Simulation summary

WTiIr2O8 (space group Cmm2), +1% biaxial strain in the (100) plane; r2SCAN (remark: doubtful); energy relative to the unstrained structure 3.518 meV per atom
tetragonal Al8Cu (space group I4/mmm), (001)-plane biaxial strain: +2%; r2SCAN; mean density of states in a window of roughly ±0.2 eV centred on E_F 0.316 states/eV per atom; mean biaxial stress (tension positive) 3.651 GPa
tetragonal CuSbAs2 (space group I-42d), (001)-plane biaxial strain: -1.5%; r2SCAN; calculated E_g 0.0 eV
Cd4Se3Te, sheet; HSEsol; calculated minimum direct energy gap 0.421 eV
cubic Cu3Ti (space group Pm-3m); mBEEF; mean density of states in a window of roughly ±0.2 eV centred on E_F 1.153 states/eV per atom; average electron speed at the Fermi level 2.761 10⁵ m/s; DOS spin polarization near E_F 45.21 %; largest single-site spin moment (m_max) 1.145 μB
Ga5N3As2 (space group C2); HSE06; calculated minimum direct energy gap 1.499 eV; median energy of optical transitions 5.971 eV
trigonal Y4SnS7 (space group P-3m1); vdW-DF-cx; orientationally averaged effective hole mass (harmonic average) 1.175 m0
monoclinic RhCo2Nb3 (space group Cm), at 3 GPa; vdW-DF-C09; calculated E_g 0.0 eV
rhombohedral SnCu4Mn (space group R3m); PET-OMat-S (machine-learned potential); volume 14 Å³/atom
monoclinic Ti2BaO5 (space group C2/m); HSE06 (remark: doubtful: it includes the strain energy of another functional's geometry); heat of formation -3.3 eV per atom
TiNb2Ru4Al (space group R-3m), +2% biaxial strain in the (0001) plane; PBEsol; volume 15 Å³/atom
K3Mg2F7 (space group I4/mmm), -3% biaxial strain in the (001) plane, other dimensions held; LDA; calculated minimum direct energy gap 7.162 eV